Compound; Space group; Theory; Result
CuTaS3; Pnma; r2SCAN; "absolute value of eQV_zz/h at the tantalum nucleus 774 MHz; highest nuclear quadrupole resonance frequency of tantalum 163 MHz"
CaMg2In8; C2/m; r2SCAN; "absolute value of eQV_zz/h at the magnesium nucleus 0.867 MHz; highest nuclear quadrupole resonance frequency of magnesium 0.258 MHz"
BaBiBS4; P21/m; r2SCAN; "absolute value of eQV_zz/h at the bismuth nucleus 257 MHz; highest nuclear quadrupole resonance frequency of bismuth 42.5 MHz; main component Vzz of the EFG tensor at B 0.29 ×10²¹ V/m²; boron electric field gradient (EFG) asymmetry parameter 0.82; absolute value of eQV_zz/h at the boron nucleus 0.280 MHz; highest nuclear quadrupole resonance frequency of boron 0.155 MHz"
Rb3K3PbBr8; R-3m; r2SCAN+rVV10; "absolute value of eQV_zz/h at the potassium nucleus 0.858 MHz; highest nuclear quadrupole resonance frequency of potassium 0.445 MHz; main component Vzz of the EFG tensor at Pb 0.84 ×10²¹ V/m²; lead electric field gradient (EFG) asymmetry parameter 0.00"